Simulation summary

- Na2MoO4 (Fd-3m), neutral Na vacancy, 28-atom cell: GGA-PBEsol computed widest gap near the Fermi level 4.374 eV, computed gap between filled and empty levels 0.000 eV [measured: undoped Na2MoO4 (Fd-3m): optical gap 4.57 eV (absorption edge from [F(R)hv]^2 plot, UV-Vis diffuse reflectance)]
- gold, film, in (111) orientation,, thickness t ≈ 12 Å: GGA-PBEsol lattice constant a 2.902 Å
- Hf2SSe3 (P3m1), Br substituting for S, 1 in 4: SevenNet-l3i5+D3(BJ) (machine-learned potential) substitution energy 0.10 eV
- Mg4TeSe3 (P-43m): GGA-PBE bulk modulus 42 GPa
- orthorhombic MoWTa (Fmm2, orthorhombic), (100) face, 6.4 Å thick film: PET-MAD-S 1.6 (machine-learned potential) surface energy 3.59 J/m²
- monoclinic ordered H$_2$Cd$_{0.5}$Zn$_{0.5}$O$_2$ (P2/m, monoclinic): MACE-MPA-0+D3(BJ) (machine-learned potential) volume 9.2 Å³ per atom
- PtNiAl2 (Pmn21), (100) surface, 6.2 Å film: GGA-PBE surface energy 1.59 J/m²
- orthorhombic SnHfO$_4$ (Cmmm, orthorhombic), N-for-O substitution (N$_\text{O}$) (next to 1 Hf and 2 Sn), substitution level 1/16: GGA-PBEsol lattice constant a 6.809 Å, lattice constant b 6.889 Å, lattice constant c 3.199 Å, mean distance from the doped site to its 3 nearest neighbours 2.128 Å, change in volume per atom 1.089 %